DFT results

Y3Al in Pm-3m by r²SCAN => compression modulus 48 GPa
Cu24CrSn3W4S32 in I-42m by r²SCAN => compression modulus 83 GPa
IrSb7Te16F48 in P1 by r2SCAN+rVV10 => compression modulus 20 GPa
spinel Cu2GeO4 in I4_1/amd by r2SCAN+U => compression modulus 122 GPa
CsHgTe in Immm by r²SCAN => compression modulus 16 GPa
Pu2Pd2In in P4/mbm by r²SCAN => compression modulus 84 GPa
Hf3TiSn4O12 in Pm by r²SCAN => compression modulus 124 GPa
Mg4Cd2N in I4_1/amd by r²SCAN => compression modulus 64 GPa
NbBO4 in I41/amd by PBEsol => compression modulus 273 GPa
Hf2Mo2C3 in R-3m by r²SCAN => compression modulus 263 GPa
La2Zn5In in Amm2 by r²SCAN => compression modulus 66 GPa
HfPdAu2 in Pmmn by r²SCAN => compression modulus 175 GPa
Sr3Ca2Bi3 in P6_3/mcm by r2SCAN+rVV10 => compression modulus 34 GPa
Pd6CuGa2 in P4_2/mnm by r²SCAN => compression modulus 176 GPa
Hf2Pd2Au in Cmcm by LDA => compression modulus 179 GPa
BaRh4As12 in Im-3 by r2SCAN+rVV10 => compression modulus 123 GPa
In24RhAs7Se48 in P1 by r2SCAN+rVV10 => compression modulus 27 GPa
La3Co2Al3 in C2/m by r²SCAN => compression modulus 64 GPa
NiGeTeO6 in P-31c by r2SCAN+U => compression modulus 160 GPa
SrAg9Ga2 in I4_1/amd by r²SCAN => compression modulus 80 GPa
Ta3GaC in Cmcm by r²SCAN => compression modulus 234 GPa
PbSb2O6-type MnSb2O6 by r2SCAN+rVV10 => compression modulus 137 GPa
Er3CuAl3Sn2 in P-62m by r²SCAN => compression modulus 82 GPa
CdSb2 in P-3m1 by r2SCAN+rVV10 => compression modulus 49 GPa